{"compound": "triclinic Cu11V6O26", "space_group": "No. 2", "method": "r²SCAN+U", "Λ50 (r2SCAN+U phonon BTE, 300 K) [nm]": 21.5, "relative weight of four-phonon processes in the scattering of heat-conducting phonons at 300 K (r2SCAN+U Boltzmann transport) [%]": 16.0}
{"compound": "cubic Y3InO6", "space_group": "No. 206", "system": "(111) face", "method": "r²SCAN", "surface energy per unit area [J/m²]": 1.0}
{"compound": "cubic Nb2Co21B6", "space_group": "No. 225", "method": "r²SCAN", "bulk modulus K [GPa]": 238}
{"compound": "In2BiAs", "space_group": "I-42d", "method": "r²SCAN, intrinsic part, bands filled at 300 K", "unconventional spin Hall conductivity (r²SCAN, spin polarisation along the spin flow) [ħ/e S/cm]": 40, "spin Hall conductivity σSH from the r2SCAN meta-GGA [ħ/e S/cm]": 32}
{"compound": "Zn3InAlO6", "space_group": "R3m", "system": "(11-23) surface", "method": "r²SCAN", "remark": "may be polar", "surface energy per unit area [J/m²]": 1.4}
{"compound": "Cu3HfTe4", "space_group": "P-43m", "system": "(111) surface", "method": "r²SCAN+rVV10", "surface energy per unit area [J/m²]": 0.6}
{"compound": "tetragonal AgZn2InS4", "space_group": "No. 121", "method": "r²SCAN+rVV10", "average volume per atom [Å^3/atom]": 22}
{"compound": "Mg5Te4S", "space_group": "I-4", "system": "temperature: 300", "method": "r²SCAN+rVV10", "lattice thermal conductivity along the most conductive direction at 300 K (BTE, r2SCAN) [W/m·K]": 8.12, "average LTC at 300 K excluding isotope scattering, from r2SCAN Boltzmann transport calculations [W/m·K]": 8.03, "four-phonon contribution to the total scattering rate of heat-carrying phonons at 300 K (BTE, r2SCAN) [%]": 14.0, "thermal-conductivity-weighted median phonon mean free path at 300 K from r2SCAN BTE calculations [nm]": 168.8, "κL along a at 300 K (BTE, r2SCAN) [W/m·K]": 8.12, "lattice thermal conductivity along the b axis at 300 K (BTE, r2SCAN) [W/m·K]": 8.12}
{"compound": "Ni5O6", "space_group": "C2/m", "method": "Boltzmann equation in r²SCAN+U", "wave-like tunneling fraction of the lattice thermal conductivity at 300 K from the Boltzmann transport equation with r2SCAN+U [%]": 3.07, "r2SCAN+U average phonon linewidth-to-frequency ratio at 300 K [%]": 1.5}
{"compound": "monoclinic Ti2Si2O7", "space_group": "No. 12", "method": "r²SCAN+U+rVV10", "magnetic moment [μB/atom]": 0.0}
{"compound": "cubic Li2BiCo3O8", "space_group": "No. 212", "system": "ISPIN = 1", "method": "r²SCAN+U", "ρ [g/cc]": 6.20}
{"compound": "pyrite-type ZnSe2", "space_group": "Pa-3", "method": "G₀W₀@r²SCAN, before the exciton", "calculated G0W0 band gap without excitonic effects [eV]": 1.73}